Simulation summary

1. monoclinic HfO2 [P21/c], W on Hf's site next to a vacancy of Hf, net spin 1 μB at charge -1 and 0 μB at charge -2: r2SCAN (remark: one charge is never the lowest (negative U); from an extrapolated curve; such barriers missed their lab check, and real ones can be far lower) electron capture barrier from Marcus theory (initial charge state -1) 1.28 eV
2. Si(100)-(2×1), with one H on each dimer atom, then modified (H replaced by Br: 0.8 per nm²), recoil ejection of SiBr from the surface, kick along the outward normal to the group SiBr as a whole, which has 3 Si-Si bonds to the surface and whose Si lies 2.08 Å below the highest atom, 1.18 nm² cell at 0 K: r2SCAN molecular dynamics (remark: this method missed its lab check on differences between elements' cohesive energies; a weaker kick already tears the group apart; the threshold for a recoil of one of its atoms alone could be quite different) threshold recoil energy (at which the Si leaves as Si) 18.5 eV
3. (CH3)2NNH2(ads) → CH3N(CH2)NH2(ads) + H(ads) on Mo(110) at a CH2CHCH2 precoverage of 2.7 nm⁻², 1.12 nm² of surface per periodic cell: RPBE//rev-vdW-DF2 (remark: any barrier to entering the layer is left out) E$_{TS}$ relative to the gas-phase reactant 0.94 eV
4. amorphous indium-zinc oxide (2:1 In:Zn), Zn atom (bonded to 4 O at 1.93 to 2.07 Å), defect-free, quenched sample 3: r2SCAN (remark: such values missed their lab check; a learned potential made the glass) ⁶⁷Zn NMR quadrupolar coupling parameter C_Q 26.3 MHz, EFG asymmetry parameter η 0.06
5. reaction HF + SiF$_{3}$(CH$_{2}$Cl) → CH$_{3}$Cl + SiF$_{4}$ in aqueous solution, undissociated molecules at 1 mol/L in pure water, no explicit solvent: LC-ωPBE-D3(BJ)/SMD//B3LYP-D4 (remark: checked against only a few measurements; the continuum hydrates HF too weakly) Δ$_{r}$G(25 °C) -116.0 kJ/mol
6. CH$_{3}$CH(CH$_{2}$)CH$_{3}$ adsorbate on Al/Cu-terminated θ-phase CuAl$_{2}$(101): rev-vdW-DF2 Bader charge on the adsorbate (net) -0.68 e, adsorption-induced work function shift Δφ for a surface area of 1.41 nm² per adsorbate -0.14 eV, highest-frequency harmonic mode of the adsorbate 3000 cm⁻¹
7. polar orthorhombic (Pca21) ZrO2 with Sr on 6.25% of the cation sites and Mo on 6.25% of the cation sites, stress-free, one quasi-random Zr28Sr2Mo2O64 cell, uniform polarization reversal through the tetragonal structure: HSE06 on r2SCAN+rVV10 geometries (remark: not checked against measurements; the path passes a structure below both polar states; probably an upper bound) transition-state energy for polarization switching, relative to the initial polar state 2.4 meV per formula unit
8. the gas-phase dissociative ionization e⁻ + SiI(NMe2)2 → SiI(NMe2) + NMe2⁺ (rearranged) + 2 e⁻: CCSD(T)//ωB97X-D3(BJ) (remark: not checked against measurements) 0 K thermochemical threshold energy 7.77 eV
9. deposition of solid W from one WOCl$_{4}$(g) and 2 H$_{2}$(g), releasing 1/2 O$_{2}$(g) and 4 HCl(g): ωB97M-V with measured sublimation enthalpies (remark: this method missed its lab check) reaction enthalpy at 298 K 2.57 eV
10. amorphous gallium-zinc oxide (1:2 Ga:Zn), Zn atom (with a share of the trapped electrons; neighbours O at 2.00, 2.01 and 2.03 Å; nearest metal Zn at 2.53 Å; 4.54 Å from the defect) at interstitial H (charge -1; as a hydroxyl; nearest metals Zn at 2.4 Å, Ga at 2.6 Å, Zn at 2.6 Å, Ga at 2.6 Å and Zn at 3.0 Å): r2SCAN ΔSCF (remark: not checked against measurements; a learned potential made the glass; metals trap two of the electrons, and in HSE06 such forms are almost never as stable as charge +1; without the cell's charged background, about 0.2 eV higher per unit of positive charge) Zn 2p core-level binding energy shift relative to the Zn average in the defect-free film -0.34 eV
11. Ge–Ge scission by HF in aqueous media (germanium modeled as the Ge(GeH$_{3}$)(OH)$_{2}$–GeH$_{3}$ cluster), 4 further explicit waters, etchant at 1 mol/L, associative path: LC-ωPBE-D3(BJ)/SMD//B3LYP-D4 (remark: this method missed its lab check; in ωB97M-V/SMD it lies below a neighboring minimum, so is no barrier from that side) ΔG(separated reactants → TS1) for Ge-F formation with 2 H transfers at 25 °C 50.1 kJ/mol, Gibbs free energy change at 25 °C from the isolated reactants to the third transition state (transfer of hydrogen) 128.9 kJ/mol
12. gas-phase reaction Hf(CH3)2Cp2 + cyclo[OSiH2OSiH2OSiH2OSiH2] → Hf(OSiH2OSiH2OSiH2OSiH2(cyclo[CHCHCHCHCH]))(CH3)2Cp, second reactant: a molecular model of a siloxane ring of four Si; surface modeled: silica: PW6B95-D3(BJ)//ωB97X-D3(BJ) (remark: not checked against measurements) molar reaction enthalpy Δ$_{r}$H at T = 298 K 66.5 kJ/mol
13. amorphous mixed oxide of indium, gallium and zinc in the atomic proportions 3:2:1, In atom (bonded to 5 O; 2.69 Å from the defect) at interstitial H (charge -1; as a hydroxyl; nearest metals Ga at 2.6 Å, In at 2.7 Å, In at 2.8 Å, In at 3.0 Å and In at 3.4 Å): r2SCAN (remark: not checked against measurements; a learned potential made the glass; it may ionize in a larger cell; metals trap two of the electrons, and in HSE06 such forms are almost never as stable as charge +1; without the cell's charged background, about 0.2 eV higher per unit of positive charge; with the core hole its sign may differ) initial-state contribution to the In 1s binding energy shift from the average over In atoms in the defect-free film -0.01 eV, initial-state chemical shift of the In 1s XPS binding energy from the same atom's defect-free value 0.17 eV
14. HfSiO$_{4}$ [I4$_{1}$/amd], Ir dopant on a Si site ($\mathrm{Ir_{Si}}$): DD-RSH-CAM (remark: spin-orbit coupling matters here, and is left out; less sure for a partly filled d or f shell; an unsure finite-size correction) (−4/−5) level relative to the valence band maximum 7.04 eV, (−4/−5) level's depth below the conduction band minimum 1.86 eV
15. amorphous W$_{64}$B$_{20}$N$_{16}$ with one W atom replaced by Sb, mean over sites: r2SCAN (remark: not checked against measurements; a learned potential made the glass; some hops don't start from their lowest state; some hops differ from the host atom's; only 2 sites gave a value; sites were chosen for an easy hop of the host's atom) impurity–vacancy binding energy with a neighboring V_W (positive values mean attraction) 0.95 eV
16. wurtzite GaN [P63mc], Sc on Ga's site next to interstitial N, in its lowest form at each charge: r2SCAN (remark: not checked against measurements) (0/−1) level relative to the valence band maximum 1.86 eV, pressure coefficient of the (0/-1) charge transition level with respect to the valence band edge 3 meV/GPa, pressure dependence of the (0/-1) level depth below E$_{C}$, d(E$_{C}$ − E$_{T}$)/dP 33 meV/GPa